First-principles data

Compound	Case	Method	Distance from the Ag atom to its nearest neighbour, S (charge +1) [Å]	Displacement of the Ag atom from the lattice site (charge +1) [Å]	Distance from the Ag atom to its nearest neighbour, S (charge 0) [Å]	Displacement of the Ag atom from the lattice site (charge 0) [Å]	Distance from the Ag atom to its nearest neighbour, S (charge -1) [Å]	Displacement of the Ag atom from the lattice site (charge -1) [Å]
zincblende zinc sulfide	substitutional Ag on the Zn site (AgZn)	DD-RSH-CAM	2.42	0.05	2.44	0.00	2.44	0.07